Simulation summary

## copper titanium selenide (Cu2TiSe3) (space group C2/m)
DFT-r2SCAN results
heat of formation: -0.76 eV atom⁻¹

## yttrium rhodium antimonide (YRh3Sb) (space group I4mm)
DFT-r2SCAN results
heat of formation: -0.62 eV atom⁻¹